CaGeP2 [No. 122] | r2SCAN meta-GGA | CBM effective mass: 0.55 m_0
Sr2P7Br [No. 198] | r2SCAN meta-GGA | CBM effective mass: 3.80 m_0
NpI3 [No. 63] | r2SCAN+rVV10 | CBM effective mass: 18.00 m_0
C10H8F2O2 [P1] | r2SCAN+rVV10 | CBM effective mass: 3.40 m_0
AgAlSeS [I212121] | r2SCAN meta-GGA | CBM effective mass: 0.22 m_0
Ba2Mn(OH)6 [P21/c] | r2SCAN+U | CBM effective mass: 0.44 m_0
perovskite OsNaO3 | r2SCAN meta-GGA | CBM effective mass: 0.54 m_0
K4H5AsO16S3 [No. 2] | r2SCAN meta-GGA | CBM effective mass: 1.10 m_0
Na3MnBO7P [No. 11] | r2SCAN+U | CBM effective mass: 38.00 m_0
NpO8I2 [No. 14] | r2SCAN+rVV10 | CBM effective mass: 19.00 m_0
PuPaMg2O8 [No. 65] | r2SCAN meta-GGA | CBM effective mass: 11.00 m_0
NaSbP2O8 [No. 12] | r2SCAN meta-GGA | CBM effective mass: 0.95 m_0